First-principles data

Compound	System	Method	Remark	Ti 2p BE shift due to initial-state effects, relative to the Ti-on-Hf defect at q = 0 [eV]
zircon-type HfSiO4	vacancy on the O sublattice next to substitutional Ti on the Hf site (V_O–Ti_Hf), charge +2, atom: Ti with 7 O at 1.86 to 2.33 Å, part of the defect	r2SCAN ΔSCF	such values missed their lab check, which had only other elements	0.53